Simulation summary

Calculations on gaseous Si(SiH3)⁻ (anion of: (silyl)silicon) with ωB97M-V//ωB97X-D3(BJ) yield a spin multiplicity of the lowest electronic state of 3.
Calculations on gaseous Rh(CO)4 with ωB97M-V//ωB97X-D3(BJ) yield a spin multiplicity M of the ground electronic state of 2.
With ωB97M-V//ωB97X-D3(BJ), we obtain for gaseous ZrCl(OH)2⁻ (anion of: chlorodihydroxozirconium) a spin multiplicity of the lowest electronic state of 1.
Calculations on gaseous Ir(C2H4)2⁺ (cation of: bis(ethylene)iridium) with ωB97M-V//ωB97X-D3(BJ) (remark: a ground state's spin is unsure; the ion may have a lower form) yield a spin multiplicity of the lowest electronic state of 1.
With ωB97M-V//PBE0-D3(BJ), we obtain for gaseous NiMe2(tmeda) (tmeda: tetramethylethylenediamine) a ground-state spin multiplicity, M = 2S + 1 of 1.
With ωB97M-V//ωB97X-D3(BJ), we obtain for gaseous RuCl3⁺ (cation of: ruthenium trichloride) a spin multiplicity of the lowest electronic state of 3.
Calculations on gaseous NiO(OH)⁻ (anion of: hydroxooxonickel) with ωB97M-V//ωB97X-D3(BJ) yield a spin multiplicity of the lowest electronic state of 3.
With ωB97M-V//ωB97X-D3(BJ), we obtain for gaseous MoCl4(NMe2)⁻ (anion of: tetrachloro(dimethylamido)molybdenum) a spin multiplicity of the lowest electronic state of 3.
Calculations on gaseous RhH(acac)(NH2) (acac: acetylacetonate) with ωB97M-V//ωB97X-D3(BJ) yield a spin multiplicity M of the ground electronic state of 1.
Calculations on gaseous CoO (name: cobalt monoxide) with ωB97M-V//ωB97X-D3(BJ) yield a spin multiplicity of the lowest electronic state of 4.
Calculations on gaseous TiCp(OH)⁺ (cation of: (cyclopentadienyl)(hydroxo)titanium) with ωB97M-V//ωB97X-D3(BJ) yield a spin multiplicity of the lowest electronic state of 2.
With ωB97M-V//ωB97X-D3(BJ), we obtain for gaseous Zr(OEt) (name: ethoxozirconium) a spin multiplicity of the lowest electronic state of 2.
Calculations on gaseous Mo(MeCp)(NO)⁻ (anion of: (methylcyclopentadienyl)(nitrosyl)molybdenum) with ωB97M-V//ωB97X-D3(BJ) yield a spin multiplicity of the lowest electronic state of 4.
Calculations on gaseous Mo(allyl)2 (name: bis(allyl)molybdenum) with ωB97M-V//ωB97X-D3(BJ) (remark: a ground state's spin is unsure) yield a spin multiplicity of the lowest electronic state of 3.
With ωB97M-V//ωB97X-D3(BJ), we obtain for gaseous W(N2)⁺ (cation of: (dinitrogen)tungsten) a spin multiplicity of the lowest electronic state of 6.
Calculations on gaseous PtI2⁺ (cation of: platinum diiodide) with ωB97M-V//ωB97X-D3(BJ) (remark: the ion may have a lower form) yield a spin multiplicity of the lowest electronic state of 2.